Relaxed structures from a DFT study of Al(CH3)2 adsorbed on Al-terminated D023-ZrAl3(110)

They can include metastable forms and reference structures, such as a clean host or a free molecule. Learned potentials proposed many of the starting structures, and made any amorphous part.

A slab (Al67C2H6Zr18), relaxed in rev-vdW-DF2 with the first 48 atoms held:
93
Lattice="12.1265 0 0 -0.2084 12.1247 0 0 0 25" pbc="T T F"
Al 6.063 0 6
Al 0.993 1.01 6
Al 8.05 2.021 6
Al 2.979 3.031 6
Al 10.036 4.042 6
Al 4.966 5.052 6
Al -0.104 6.062 6
Al 6.952 7.073 6
Al 1.882 8.083 6
Al 8.938 9.094 6
Al 3.869 10.104 6
Al 10.925 11.114 6
Al 3.529 0.505 7.417
Zr 10.662 1.439 7.417
Zr 5.437 2.602 7.417
Al 0.444 3.537 7.417
Al 7.502 4.546 7.417
Zr 2.508 5.481 7.417
Zr 9.41 6.644 7.417
Al 4.416 7.579 7.417
Al 11.474 8.588 7.417
Zr 6.481 9.523 7.417
Zr 1.256 10.685 7.417
Al 8.389 11.62 7.417
Al 6.063 0 8.834
Al 0.993 1.01 8.834
Al 8.05 2.021 8.834
Al 2.979 3.031 8.834
Al 10.036 4.042 8.834
Al 4.966 5.052 8.834
Al -0.104 6.062 8.834
Al 6.952 7.073 8.834
Al 1.882 8.083 8.834
Al 8.938 9.094 8.834
Al 3.869 10.104 8.834
Al 10.925 11.114 8.834
Zr 3.451 0.581 10.25
Al 10.584 1.516 10.25
Al 5.515 2.525 10.25
Zr 0.522 3.46 10.25
Zr 7.423 4.623 10.25
Al 2.43 5.558 10.25
Al 9.488 6.567 10.25
Zr 4.495 7.502 10.25
Zr 11.396 8.665 10.25
Al 6.403 9.599 10.25
Al 1.334 10.608 10.25
Zr 8.467 11.543 10.25
Al 8.057 2.029 11.58
Al 10.025 4.033 11.588
Al 12.013 6.057 11.586
Al 1.883 8.084 11.585
Al 3.866 10.1 11.589
Al 5.861 12.119 11.582
Al 1.015 1.026 11.742
Al 2.984 3.04 11.673
Al 4.983 5.075 11.722
Al 6.938 7.06 11.724
Al 8.95 9.099 11.716
Al 10.908 11.095 11.738
Zr 5.449 2.589 13.045
Zr 2.495 5.502 13.045
Zr 10.644 1.444 13.063
Zr 9.413 6.628 13.056
Zr 6.466 9.527 13.054
Zr 1.253 10.674 13.053
Al 11.426 8.603 13.345
Al 8.441 11.531 13.346
Al 3.431 0.584 13.394
Al 0.548 3.431 13.389
Al 7.445 4.606 13.413
Al 4.473 7.523 13.405
Al 7.978 2.025 14.216
Al 10.064 4.067 14.234
Al -0.101 6.051 14.241
Al 1.88 8.095 14.242
Al 3.852 10.115 14.243
Al 5.833 12.11 14.235
Al 3.029 3.082 14.453
Al 4.98 5.076 14.545
Al 6.934 7.062 14.548
Al 8.961 9.1 14.542
Al 10.963 10.997 14.554
Al 0.99 0.912 14.806
Al 10.238 1.26 15.725
C 1.307 1.198 16.779
H 2.38 1.056 16.992
H 1.023 2.2 17.139
H 0.762 0.451 17.379
C 9.837 1.267 17.65
H 8.773 1.051 17.828
H 10.056 2.255 18.084
H 10.435 0.518 18.19

A slab (Al67C2H6Zr18), relaxed in rev-vdW-DF2 with the first 48 atoms held:
93
Lattice="12.1265 0 0 -0.2084 12.1247 0 0 0 25" pbc="T T F"
Al 6.063 0 6
Al 0.993 1.01 6
Al 8.05 2.021 6
Al 2.979 3.031 6
Al 10.036 4.042 6
Al 4.966 5.052 6
Al -0.104 6.062 6
Al 6.952 7.073 6
Al 1.882 8.083 6
Al 8.938 9.094 6
Al 3.869 10.104 6
Al 10.925 11.114 6
Al 3.529 0.505 7.417
Zr 10.662 1.439 7.417
Zr 5.437 2.602 7.417
Al 0.444 3.537 7.417
Al 7.502 4.546 7.417
Zr 2.508 5.481 7.417
Zr 9.41 6.644 7.417
Al 4.416 7.579 7.417
Al 11.474 8.588 7.417
Zr 6.481 9.523 7.417
Zr 1.256 10.685 7.417
Al 8.389 11.62 7.417
Al 6.063 0 8.834
Al 0.993 1.01 8.834
Al 8.05 2.021 8.834
Al 2.979 3.031 8.834
Al 10.036 4.042 8.834
Al 4.966 5.052 8.834
Al -0.104 6.062 8.834
Al 6.952 7.073 8.834
Al 1.882 8.083 8.834
Al 8.938 9.094 8.834
Al 3.869 10.104 8.834
Al 10.925 11.114 8.834
Zr 3.451 0.581 10.25
Al 10.584 1.516 10.25
Al 5.515 2.525 10.25
Zr 0.522 3.46 10.25
Zr 7.423 4.623 10.25
Al 2.43 5.558 10.25
Al 9.488 6.567 10.25
Zr 4.495 7.502 10.25
Zr 11.396 8.665 10.25
Al 6.403 9.599 10.25
Al 1.334 10.608 10.25
Zr 8.467 11.543 10.25
Al 8.056 2.015 11.582
Al 10.04 4.044 11.589
Al -0.105 6.062 11.585
Al 1.887 8.093 11.586
Al 3.876 10.115 11.588
Al 5.847 12.117 11.58
Al 1.006 1.025 11.724
Al 2.957 3.013 11.722
Al 4.957 5.048 11.673
Al 6.937 7.051 11.742
Al 8.958 9.111 11.738
Al 10.92 11.102 11.716
Zr 5.451 2.59 13.045
Zr 2.487 5.494 13.045
Zr 10.658 1.454 13.054
Zr 9.421 6.647 13.053
Zr 6.476 9.54 13.063
Zr 1.272 10.682 13.056
Al 11.457 8.636 13.345
Al 8.479 11.57 13.344
Al 3.469 0.56 13.413
Al 0.5 3.481 13.405
Al 7.421 4.642 13.392
Al 4.524 7.475 13.391
Al 6.058 0.071 14.216
Al 8.064 2.042 14.235
Al 10.024 4.059 14.243
Al 12.01 6.064 14.242
Al 1.893 8.079 14.241
Al 3.843 10.074 14.233
Al 1.004 1.028 14.548
Al 2.956 3.017 14.545
Al 4.917 5.001 14.453
Al 10.919 11.092 14.542
Al 9.055 9.058 14.555
Al 7.051 7.075 14.807
Al 6.651 9.949 15.726
C 6.783 6.742 16.779
H 6.915 5.666 16.983
H 5.79 7.035 17.156
H 7.546 7.274 17.372
C 6.634 10.359 17.649
H 7.006 11.38 17.829
H 5.609 10.3 18.049
H 7.264 9.659 18.217

A slab (Al67C2H6Zr18), relaxed in rev-vdW-DF2 with the first 48 atoms held:
93
Lattice="12.1265 0 0 -0.2084 12.1247 0 0 0 25" pbc="T T F"
Al 6.063 0 6
Al 0.993 1.01 6
Al 8.05 2.021 6
Al 2.979 3.031 6
Al 10.036 4.042 6
Al 4.966 5.052 6
Al -0.104 6.062 6
Al 6.952 7.073 6
Al 1.882 8.083 6
Al 8.938 9.094 6
Al 3.869 10.104 6
Al 10.925 11.114 6
Al 3.529 0.505 7.417
Zr 10.662 1.439 7.417
Zr 5.437 2.602 7.417
Al 0.444 3.537 7.417
Al 7.502 4.546 7.417
Zr 2.508 5.481 7.417
Zr 9.41 6.644 7.417
Al 4.416 7.579 7.417
Al 11.474 8.588 7.417
Zr 6.481 9.523 7.417
Zr 1.256 10.685 7.417
Al 8.389 11.62 7.417
Al 6.063 0 8.834
Al 0.993 1.01 8.834
Al 8.05 2.021 8.834
Al 2.979 3.031 8.834
Al 10.036 4.042 8.834
Al 4.966 5.052 8.834
Al -0.104 6.062 8.834
Al 6.952 7.073 8.834
Al 1.882 8.083 8.834
Al 8.938 9.094 8.834
Al 3.869 10.104 8.834
Al 10.925 11.114 8.834
Zr 3.451 0.581 10.25
Al 10.584 1.516 10.25
Al 5.515 2.525 10.25
Zr 0.522 3.46 10.25
Zr 7.423 4.623 10.25
Al 2.43 5.558 10.25
Al 9.488 6.567 10.25
Zr 4.495 7.502 10.25
Zr 11.396 8.665 10.25
Al 6.403 9.599 10.25
Al 1.334 10.608 10.25
Zr 8.467 11.543 10.25
Al 8.049 2.022 11.587
Al 10.035 4.042 11.587
Al -0.102 6.066 11.587
Al 1.89 8.087 11.586
Al 3.865 10.096 11.585
Al 5.851 12.123 11.586
Al 1.005 1.025 11.724
Al 2.967 3.019 11.719
Al 4.978 5.066 11.723
Al 6.938 7.06 11.723
Al 8.951 9.107 11.719
Al 10.91 11.103 11.723
Zr 5.446 2.598 13.05
Zr 9.414 6.635 13.05
Zr 1.276 10.666 13.046
Zr 10.654 1.448 13.059
Zr 2.499 5.486 13.061
Zr 6.476 9.532 13.061
Al 3.47 0.57 13.359
Al 0.5 3.481 13.412
Al 7.436 4.611 13.417
Al 4.471 7.525 13.426
Al 11.408 8.646 13.36
Al 8.446 11.565 13.412
Al 6.065 0.01 14.24
Al 8.048 2.025 14.241
Al 10.031 4.043 14.241
Al 12.012 6.061 14.241
Al 1.858 8.054 14.236
Al 3.897 10.129 14.236
Al 2.968 3.007 14.544
Al 4.974 5.06 14.549
Al 6.944 7.064 14.549
Al 8.962 9.106 14.543
Al 0.982 1.01 14.551
Al 10.925 11.126 14.55
Al 1.467 10.486 16.01
H 3.553 0.152 16.675
H 11.816 8.6 16.68
C 0.434 9.239 17.179
C 2.717 11.522 17.174
H 1.134 8.584 17.726
H 3.382 10.826 17.714
H -0.095 9.836 17.943
H 2.119 12.041 17.945

A slab (Al67C2H6Zr18), relaxed in rev-vdW-DF2 with the first 48 atoms held:
93
Lattice="12.1265 0 0 -0.2084 12.1247 0 0 0 25" pbc="T T F"
Al 6.063 0 6
Al 0.993 1.01 6
Al 8.05 2.021 6
Al 2.979 3.031 6
Al 10.036 4.042 6
Al 4.966 5.052 6
Al -0.104 6.062 6
Al 6.952 7.073 6
Al 1.882 8.083 6
Al 8.938 9.094 6
Al 3.869 10.104 6
Al 10.925 11.114 6
Al 3.529 0.505 7.417
Zr 10.662 1.439 7.417
Zr 5.437 2.602 7.417
Al 0.444 3.537 7.417
Al 7.502 4.546 7.417
Zr 2.508 5.481 7.417
Zr 9.41 6.644 7.417
Al 4.416 7.579 7.417
Al 11.474 8.588 7.417
Zr 6.481 9.523 7.417
Zr 1.256 10.685 7.417
Al 8.389 11.62 7.417
Al 6.063 0 8.834
Al 0.993 1.01 8.834
Al 8.05 2.021 8.834
Al 2.979 3.031 8.834
Al 10.036 4.042 8.834
Al 4.966 5.052 8.834
Al -0.104 6.062 8.834
Al 6.952 7.073 8.834
Al 1.882 8.083 8.834
Al 8.938 9.094 8.834
Al 3.869 10.104 8.834
Al 10.925 11.114 8.834
Zr 3.451 0.581 10.25
Al 10.584 1.516 10.25
Al 5.515 2.525 10.25
Zr 0.522 3.46 10.25
Zr 7.423 4.623 10.25
Al 2.43 5.558 10.25
Al 9.488 6.567 10.25
Zr 4.495 7.502 10.25
Zr 11.396 8.665 10.25
Al 6.403 9.599 10.25
Al 1.334 10.608 10.25
Zr 8.467 11.543 10.25
Al 6.063 0.001 11.582
Al 8.046 2.012 11.632
Al 10.032 4.042 11.566
Al -0.103 6.066 11.584
Al 1.881 8.081 11.585
Al 3.87 10.101 11.585
Al 1.003 1.024 11.715
Al 2.968 3.023 11.707
Al 4.992 5.072 11.744
Al 6.94 7.06 11.721
Al 8.95 9.108 11.725
Al 10.906 11.104 11.723
Zr 10.657 1.459 13.048
Zr 5.446 2.571 13.045
Zr 9.42 6.643 13.049
Zr 1.257 10.673 13.05
Zr 2.513 5.478 13.063
Zr 6.471 9.521 13.063
Al 7.485 4.566 13.328
Al 3.437 0.562 13.369
Al 0.506 3.482 13.381
Al 4.486 7.511 13.408
Al 11.406 8.657 13.422
Al 8.424 11.6 13.433
Al 10.086 4.068 14.199
Al -0.093 6.074 14.235
Al 1.882 8.08 14.239
Al 3.854 10.093 14.239
Al 5.809 12.076 14.218
Al 8.127 2.054 14.432
Al 0.99 1.022 14.539
Al 2.95 3.042 14.52
Al 8.944 9.11 14.55
Al 10.903 11.12 14.546
Al 4.982 5.038 14.591
Al 6.942 7.021 14.558
Al 5.867 2.399 15.799
H 9.041 2.024 16.522
C 7.959 2.234 16.597
H 7.904 3.217 17.097
H 7.585 1.46 17.287
C 4.975 2.174 17.548
H 3.882 2.28 17.461
H 5.18 1.178 17.973
H 5.327 2.924 18.275

A slab (Al67C2H6Zr18), relaxed in rev-vdW-DF2 with the first 48 atoms held:
93
Lattice="12.1265 0 0 -0.2084 12.1247 0 0 0 25" pbc="T T F"
Al 6.063 0 6
Al 0.993 1.01 6
Al 8.05 2.021 6
Al 2.979 3.031 6
Al 10.036 4.042 6
Al 4.966 5.052 6
Al -0.104 6.062 6
Al 6.952 7.073 6
Al 1.882 8.083 6
Al 8.938 9.094 6
Al 3.869 10.104 6
Al 10.925 11.114 6
Al 3.529 0.505 7.417
Zr 10.662 1.439 7.417
Zr 5.437 2.602 7.417
Al 0.444 3.537 7.417
Al 7.502 4.546 7.417
Zr 2.508 5.481 7.417
Zr 9.41 6.644 7.417
Al 4.416 7.579 7.417
Al 11.474 8.588 7.417
Zr 6.481 9.523 7.417
Zr 1.256 10.685 7.417
Al 8.389 11.62 7.417
Al 6.063 0 8.834
Al 0.993 1.01 8.834
Al 8.05 2.021 8.834
Al 2.979 3.031 8.834
Al 10.036 4.042 8.834
Al 4.966 5.052 8.834
Al -0.104 6.062 8.834
Al 6.952 7.073 8.834
Al 1.882 8.083 8.834
Al 8.938 9.094 8.834
Al 3.869 10.104 8.834
Al 10.925 11.114 8.834
Zr 3.451 0.581 10.25
Al 10.584 1.516 10.25
Al 5.515 2.525 10.25
Zr 0.522 3.46 10.25
Zr 7.423 4.623 10.25
Al 2.43 5.558 10.25
Al 9.488 6.567 10.25
Zr 4.495 7.502 10.25
Zr 11.396 8.665 10.25
Al 6.403 9.599 10.25
Al 1.334 10.608 10.25
Zr 8.467 11.543 10.25
Al 8.051 2.017 11.585
Al 10.036 4.043 11.582
Al 12.019 6.053 11.632
Al 1.878 8.084 11.565
Al 3.87 10.108 11.584
Al 5.853 12.123 11.585
Al 1.005 1.025 11.725
Al 2.96 3.021 11.723
Al 4.976 5.065 11.715
Al 6.94 7.064 11.707
Al 8.965 9.113 11.743
Al 10.913 11.101 11.721
Zr 5.438 2.59 13.05
Zr 2.504 5.501 13.048
Zr 9.419 6.613 13.045
Zr 1.267 10.684 13.049
Zr 10.653 1.438 13.063
Zr 6.486 9.52 13.063
Al 11.458 8.608 13.329
Al 3.461 0.575 13.422
Al 0.479 3.518 13.433
Al 7.41 4.604 13.368
Al 4.479 7.524 13.381
Al 8.459 11.553 13.408
Al 8.036 2.01 14.239
Al 9.99 3.993 14.219
Al 1.932 8.111 14.199
Al 3.88 10.116 14.235
Al 5.855 12.121 14.239
Al -0.026 6.096 14.432
Al 0.999 1.027 14.55
Al 2.958 3.038 14.546
Al 4.963 5.064 14.539
Al 6.923 7.084 14.52
Al 8.955 9.08 14.591
Al 10.915 11.064 14.557
Al 9.841 6.44 15.799
H 0.891 6.075 16.521
C 11.934 6.276 16.597
H 11.872 7.258 17.101
H 11.565 5.498 17.285
C 8.949 6.223 17.549
H 7.854 6.288 17.454
H 9.186 5.247 18.002
H 9.27 7.003 18.258
